First-principles data

A C atom (in CH3Cl3Mo; bonded to 3 H and Mo) of the adsorbed product of the step O-MoCl4* + AlMe3 → O-MoMeCl3* + AlMe2Cl (earlier: MoCl5 binds at O-H and loses Cl as HCl) on SiO2(101) (α-cristobalite, single SiOH: 4.9 nm⁻²) (at a coverage of 0.61/nm²) was studied in r2SCAN on r2SCAN+rVV10 geometries (remark: the product may have lower forms), where its Bader charge of C (ground state) equals -0.37 e, its Bader charge of C (with the core hole, counting its charge) equals -1.22 e and its adsorbate's gain of Bader electrons with the core hole (which overstates the charge transfer) equals 0.17.